compound & system & functional & remark & Sc-N distance in the transition state (breaking bond) [Å] & magnitude of the transition state's imaginary frequency (rigid slab) [cm-1] & net Bader charge on the adsorbate in the transition state [e] & zero-point correction to the forward barrier [eV] \\
\hline
the reaction Sc(Me-amd)3* → Sc(Me-amd)2* + Me-amd* on Al/Sc-terminated Al3Sc(111) precovered with 6.9 H per nm² & 2.03 nm² cell, Me-amd: N,N'-dimethylacetamidinate & rev-vdW-DF2 & the layer rearranges into a higher form than its reference, and a lower one may exist; the search may have missed a lower arrangement of the layer & 2.87 & 37 & -0.47 & -0.02 \\